Computed values

PET-OMat-S (machine-learned potential) run on SnPbS2 [R-3m, rhombohedral], Cu-on-Sn substitution, site fraction 1/8 finished: substitution energy = 0.86 eV
r2SCAN+rVV10 run on GaNi14V [P4/mmm, tetragonal], Ag-on-Ni substitution (site 1 of 5), site fraction 1/28 (remark: doubtful: it includes the strain energy of another functional's geometry) finished: substitution energy = 1.06 eV
AM05 run on rock-salt MgO, Cr-on-Mg substitution, site fraction 1/27 (remark: doubtful: it includes the strain energy of another functional's geometry) finished: substitution energy = 3.67 eV
DFT-PBEsol run on Sn5Ge7Si4 [P3m1, trigonal], Pb-on-Sn substitution (next to 3 Si and 1 Sn), site fraction 1/15 finished: substitution energy = 0.66 eV
SevenNet-l3i5 (machine-learned potential) run on Cd5STe4 [Cm, monoclinic], Tl-on-Cd substitution (site 1 of 5), site fraction 1/15 finished: substitution energy = 0.78 eV
hybrid DFT (HSE06) run on FrAt [Pm-3m, cubic], I-on-At substitution, site fraction 1/16 finished: substitution energy = 0.15 eV
DFT (r2SCAN) run on PdV5 [C2/m, monoclinic], Nb-on-vanadium substitution (site 2 of 3), site fraction 1/20 finished: substitution energy = 0.34 eV
DFT (r2SCAN) run on VNi2Ga [Fm-3m], Ti substituting for V, 1 in 8 finished: substitution energy = -1.02 eV
vdW-DF-C09 run on post-perovskite MgGeO3 [Cmcm, orthorhombic], Mo-on-Mg substitution, site fraction 1/6 (remark: doubtful: it includes the strain energy of another functional's geometry) finished: substitution energy = 6.00 eV
DFT (r2SCAN) run on Ga4Ir2RuSr [R-3m, rhombohedral], Ba-on-Sr substitution, site fraction 1/4 finished: substitution energy = 0.37 eV
hybrid DFT (HSE06) run on Mo2Sb3 [C2/m], Cd substituting for Sb (site 3 of 3), 1 in 18 (remark: doubtful: it includes the strain energy of another functional's geometry) finished: substitution energy = 1.03 eV
HSE06+D3(BJ) run on Sb2SSe2 [R3m, rhombohedral], As-on-S substitution, site fraction 1/7 finished: substitution energy = 1.04 eV
PET-OMat-S (machine-learned potential) run on ZnPd6Mo [P4/mmm, tetragonal], Nb-on-Mo substitution, site fraction 1/4 finished: substitution energy = -1.59 eV
hybrid DFT (HSE06) run on NbTi3Ge8 [C222, orthorhombic], Hf-on-Nb substitution, site fraction 1/4 finished: substitution energy = -0.09 eV
optB88-vdW run on TiZr2HfSe8 [P3m1, trigonal], In-on-Zr substitution (site 1 of 2), site fraction 1/8 (remark: doubtful: it includes the strain energy of another functional's geometry) finished: substitution energy = 3.88 eV
optB88-vdW run on Sn3Ba4O10 [I4/mmm, tetragonal], Pb-on-Sn substitution (site 2 of 2), site fraction 1/6 (remark: doubtful: it includes the strain energy of another functional's geometry) finished: substitution energy = 2.18 eV